An O atom (neighbours Ga at 1.87 Å (which has 4 O), Zn at 2.00 Å (4 O), Zn at 2.13 Å (4 O), In at 2.22 Å (6 O); 2.42 Å from the defect) at interstitial H (charge -1; as H on metal; nearest metals Zn at 1.7 Å, Zn at 1.9 Å, In at 2.2 Å, Ga at 2.7 Å and Ga at 3.1 Å) in amorphous InGaZnO₄ generated with a cooling rate of 3 K/ps was studied in HSE06 ΔSCF on r2SCAN geometries (remark: not checked against measurements; a learned potential made the glass; usually not the lowest form at this charge; includes a lasting rearrangement of the glass; without the cell's charged background, about 0.2 eV higher per unit of positive charge), where its O 1s core-level binding energy shift relative to the O average in the defect-free film equals -0.05 eV.
Within PBEsol ΔSCF on r2SCAN geometries, C replacing Al adjacent to Ge replacing Al in alpha-aluminum(III) oxide (charge +2, atom: O with 1 C at 1.30 Å and 1 Al at 2.02 Å, 1.3 Å from the defect) (remark: such values missed their lab check) is found to have a binding-energy shift of the O 1s photoemission peak from its position in the defect-free material of 3.00 eV.
An O atom (in CO; bonded to C) of the adsorbed product of the step Ru(dmbd)(CO)3 → Ru(dmbd)(CO)2* + CO* (dmbd = 2,3-dimethylbutadiene) on clean TiN(100) slab (coverage 0.86 × 10¹⁴ cm⁻²) was studied in r2SCAN ΔSCF on r2SCAN+rVV10 geometries (remark: not checked against measurements; the product may have lower forms), where its ΔBE(O 1s) vs. O bonded to C in Ru(dmbd)(CO)₃(g) (adsorbate-free surface work function added) equals -3.45 eV, its initial-state part of the O 1s shift (relative to O bonded to C in gaseous Ru(dmbd)(CO)3, after adding the adsorbate-free surface's work function) equals -0.48 eV and its final-state (screening) part of the O 1s shift (relative to O bonded to C in gaseous Ru(dmbd)(CO)3, after adding the adsorbate-free surface's work function) equals -2.97 eV.
An O atom (neighbours Ga at 1.82 Å (which has 4 O), Ga at 1.92 Å (5 O), Ga at 1.98 Å (4 O); 2.71 Å from the defect) at an O vacancy holding one H (charge +1; as H on metal; the missing O was bonded to 3 Ga; nearest metals Ga at 1.8 Å, Ga at 2.0 Å, Ga at 2.9 Å, Ga at 3.0 Å and Ga at 3.4 Å) in glassy Ga₂O₃ was studied in HSE06 ΔSCF on r2SCAN geometries (remark: not checked against measurements; a learned potential made the glass; without the cell's charged background, about 0.2 eV higher per unit of positive charge), where its O 1s core-level binding energy shift relative to the O average in the defect-free film equals 0.13 eV.